At the r2SCAN level, the I2-type BSF on (0001) in cadmium sulphide (CdS) (space group P6_3mc, no. 186) (under 3% tensile strain along the plane's normal, counting the work against that constant stress, repeated every 49 Å) (remark: not checked against measurements) shows a calculated band gap of the unfaulted crystal of 1.503 eV. At the HSE06 on r2SCAN geometries level, the intrinsic SF on (111) in indium(III) phosphide (InP) (space group F-43m, no. 216) (repeated every 48 Å) shows a calculated band gap of the unfaulted crystal of 1.350 eV. According to HSE06 on r2SCAN geometries, the extrinsic stacking fault (ESF) on (111) in silicon carbide (SiC) (space group F-43m, no. 216) (repeated every 48 Å) has a calculated band gap of the unfaulted crystal of 2.226 eV. At the HSE06 on r2SCAN geometries level, the coherent (111) twin boundary in indium(III) arsenide (InAs) (space group F-43m, no. 216) (a rotation twin, repeated every 36 Å) (remark: not checked against measurements) shows a calculated band gap of the unfaulted crystal of 0.345 eV. According to HSE06 on r2SCAN geometries, the intrinsic SF on (111) in silicon (Si) (space group Fd-3m, no. 227) (under 2% tensile biaxial strain in the plane, repeated every 44 Å) (remark: not checked against measurements) has a calculated band gap of the unfaulted crystal of 1.021 eV. According to TASK on r2SCAN geometries, the intrinsic SF on (111) in carbon (C) (space group Fd-3m, no. 227) (under 2% tensile biaxial strain in the plane, repeated every 47 Å) (remark: not checked against measurements) has a calculated band gap of the unfaulted crystal of 4.228 eV.